DFT results

With DFT-PBE, we obtain for Na2ZnTe2 in P2_1/c a mean distance between the Te site and its first-shell neighbors of 2.708 Å.
With DFT-PBE, we obtain for BaNCTeCl in P21/m a mean distance between the Te site and its first-shell neighbors of 2.023 Å.